Relaxed structures from a DFT study of Cu on Si's site in SiC (F-43m); 3C polytype

They can include metastable forms, forms that only their symmetry keeps from distorting, and reference structures, such as a clean host or a free molecule. Many lattices were held, and may come from another functional. Learned potentials proposed many of the starting structures, and made any amorphous part.

A supercell with the defect (108 C, 1 Cu and 107 Si atoms, charge -2, net moment 1 μB), relaxed in HSE06:
216
Lattice="0 13.0701 0 -13.0701 0 0 0 0 13.0701" pbc="T T T"
Si -8.732 0.001 -0.001
Si -4.339 -0.001 0.001
Cu -0.003 0 0.002
Si -10.915 2.172 0.017
Si -6.535 2.174 0
Si -8.711 4.359 0.002
Si 0.001 4.351 0
Si -10.892 6.536 0
Si -6.535 6.535 0
Si -2.178 6.535 0
Si -4.36 8.711 0.003
Si -0.001 8.721 0
Si -6.535 10.896 0
Si -2.154 10.898 0.026
C -7.627 1.088 1.088
C -3.255 1.087 1.091
C -9.789 3.283 1.086
C -5.445 3.266 1.09
C -1.089 3.277 1.095
C -11.98 5.447 1.09
C -7.619 5.449 1.089
C -3.271 5.448 1.091
C -9.8 7.623 1.09
C -5.452 7.62 1.09
C -1.091 7.623 1.09
C -11.982 9.797 1.092
C -7.626 9.805 1.09
C -3.284 9.785 1.088
C -9.818 11.983 1.086
C -5.443 11.982 1.089
C -11.93 1.19 1.174
C -1.157 11.883 1.188
Si -10.922 0.022 2.165
Si -6.535 0 2.175
Si -13.057 2.179 2.179
Si -8.721 2.179 2.176
Si -4.345 2.17 2.172
Si -10.893 4.352 2.181
Si -6.534 4.354 2.177
Si -2.175 4.354 2.176
Si -8.713 6.535 2.178
Si -4.358 6.536 2.178
Si 0 6.536 2.178
Si -10.897 8.719 2.173
Si -6.537 8.716 2.177
Si -2.179 8.717 2.182
Si -8.728 10.9 2.17
Si -4.35 10.891 2.179
Si -0.022 10.892 2.177
Si -2.154 13.044 2.171
C -9.794 1.089 3.278
C -5.446 1.09 3.267
C -1.091 1.093 3.274
C -11.985 3.292 3.292
C -7.623 3.268 3.268
C -3.268 3.268 3.269
C -9.799 5.448 3.269
C -5.447 5.445 3.268
C -1.092 5.45 3.271
C -11.979 7.622 3.27
C -7.624 7.625 3.268
C -3.272 7.621 3.27
C -9.803 9.803 3.267
C -5.449 9.802 3.269
C -1.087 9.777 3.293
C -11.983 11.977 3.272
C -7.626 11.981 3.265
C -3.284 11.982 3.285
Si -0.001 0 4.349
Si -8.714 0.003 4.356
Si -10.894 2.182 4.353
Si -6.534 2.177 4.354
Si -2.174 2.173 4.353
Si -8.713 4.356 4.355
Si -4.356 4.354 4.355
Si 0.001 4.364 4.364
Si -10.891 6.535 4.356
Si -6.535 6.535 4.356
Si -2.18 6.536 4.357
Si -8.715 8.716 4.354
Si -4.358 8.715 4.356
Si -0.002 8.706 4.364
Si -10.898 10.897 4.351
Si -6.537 10.893 4.354
Si -2.179 10.889 4.353
Si -4.36 13.067 4.359
C -11.98 1.09 5.447
C -7.62 1.089 5.448
C -3.271 1.09 5.448
C -9.799 3.27 5.448
C -5.447 3.268 5.446
C -1.092 3.27 5.449
C -7.623 5.446 5.446
C -3.27 5.445 5.447
C -9.8 7.624 5.446
C -5.447 7.623 5.447
C -11.979 9.8 5.448
C -7.624 9.802 5.445
C -3.272 9.8 5.449
C -9.8 11.98 5.447
C -1.09 11.98 5.447
C -11.98 5.453 5.452
C -1.091 7.617 5.453
C -5.452 11.981 5.45
Si -10.892 0 6.535
Si -6.535 0 6.535
Si -2.178 0 6.535
Si -8.713 2.178 6.534
Si -4.357 2.178 6.536
Si 0 2.178 6.535
Si -10.891 4.357 6.534
Si -6.535 4.356 6.535
Si -2.179 4.356 6.536
Si -8.713 6.535 6.535
Si -4.357 6.535 6.535
Si 0 6.535 6.535
Si -10.891 8.714 6.535
Si -6.535 8.714 6.535
Si -2.18 8.713 6.535
Si -8.713 10.892 6.535
Si -4.358 10.892 6.535
Si 0 10.892 6.535
C -9.799 1.091 7.621
C -5.449 1.089 7.623
C -1.09 1.09 7.623
C -11.978 3.271 7.621
C -7.623 3.268 7.625
C -3.27 3.269 7.623
C -9.8 5.446 7.624
C -5.447 5.446 7.624
C -1.09 5.451 7.619
C -11.98 7.617 7.617
C -7.623 7.624 7.624
C -3.27 7.624 7.625
C -9.799 9.801 7.621
C -5.447 9.802 7.625
C -1.092 9.799 7.621
C -11.98 11.98 7.623
C -7.619 11.981 7.62
C -3.27 11.979 7.623
Si -4.356 0.002 8.714
Si 0.001 0 8.72
Si -10.894 2.174 8.716
Si -6.535 2.177 8.717
Si -2.175 2.18 8.718
Si -8.714 4.355 8.715
Si -4.356 4.355 8.715
Si 0 4.363 8.707
Si -10.89 6.536 8.713
Si -6.535 6.535 8.714
Si -2.179 6.534 8.714
Si -13.069 8.706 8.706
Si -8.713 8.715 8.714
Si -4.355 8.715 8.716
Si -10.892 10.889 8.718
Si -6.534 10.893 8.716
Si -2.174 10.895 8.717
Si -8.711 13.067 8.711
C -11.978 1.093 9.794
C -7.624 1.09 9.804
C -3.275 1.087 9.794
C -9.802 3.269 9.801
C -5.446 3.267 9.803
C -1.084 3.29 9.781
C -11.978 5.45 9.799
C -7.623 5.445 9.802
C -3.27 5.447 9.801
C -9.799 7.622 9.8
C -5.446 7.624 9.802
C -1.092 7.621 9.8
C -11.984 9.777 9.778
C -7.622 9.802 9.802
C -3.267 9.802 9.802
C -9.788 11.983 9.786
C -5.445 11.98 9.805
C -1.088 11.975 9.796
Si -6.535 0 10.896
Si -2.149 0.014 10.904
Si -8.725 2.171 10.899
Si -4.349 2.177 10.894
Si -0.006 2.18 10.891
Si -10.894 4.355 10.895
Si -6.535 4.354 10.893
Si -2.176 4.352 10.89
Si -8.712 6.536 10.892
Si -4.357 6.534 10.893
Si 0 6.535 10.892
Si -10.893 8.717 10.888
Si -6.534 8.716 10.893
Si -2.174 8.717 10.897
Si -13.053 10.891 10.893
Si -8.721 10.893 10.891
Si -4.344 10.899 10.9
Si -10.915 13.049 10.899
C -1.132 1.181 11.895
C -11.924 11.893 11.88
C -9.814 1.089 11.98
C -5.443 1.088 11.983
C -11.978 3.278 11.976
C -7.624 3.266 11.98
C -3.276 3.278 11.984
C -9.798 5.449 11.979
C -5.449 5.448 11.981
C -1.09 5.447 11.98
C -11.98 7.623 11.98
C -7.619 7.621 11.981
C -3.271 7.622 11.98
C -9.791 9.79 11.981
C -5.445 9.804 11.98
C -1.09 9.796 11.978
C -7.627 11.982 11.982
C -3.255 11.98 11.984
Si -10.92 10.903 13.046
Si -2.151 2.169 13.057
Si -4.357 4.357 13.069
Si -8.713 8.713 13.067
